TiRh$_4$Al$_5$ (P4/mmm), -2.25% biaxial strain in the (001) plane; MS-B86bl; calculated band gap: 0.00 eV
CoIn$_2$ (Fddd), +1.5% uniaxial strain along [001]; HSE06; calculated band gap: 0.00 eV
carbon diselenide (R$\bar{3}$c), at 1 GPa; HSE06+D3; calculated band gap: 2.84 eV
C$_4$H$_{12}$Br$_6$O$_4$Ta$_2$ (P$\bar{1}$), -3% biaxial strain in the (001) plane; revTPSS; calculated band gap: 2.65 eV
Au$_8$In$_2$Bi (P$\bar{1}$), -1.6% biaxial strain in the (100) plane; r²SCAN; calculated band gap: 0.00 eV
Ti$_2$WAl$_2$ (C2/m), -2.4% biaxial strain in the (001) plane; HSEsol; calculated band gap: 0.00 eV
AlSbSiS (P3m1), on the lattice of AlAsSiS; sX-LDA; calculated band gap: 0.00 eV
Hf$_3$Ta$_4$TiSi$_4$ (Amm2), -1% biaxial strain in the (001) plane; r²SCAN+SOC; calculated band gap: 0.00 eV
Mo$_2$Si (I4/mcm); vdW-DF-cx; calculated band gap: 0.00 eV
Pd2ZrPb3 (Fmm2); HSEsol; calculated band gap: 0.00 eV
Ta4Ir5P5 (I-4), at 6 GPa; HSE06; calculated band gap: 1.64 eV
GeTiO$_3$ (Amm2); HSE06; calculated band gap: 2.99 eV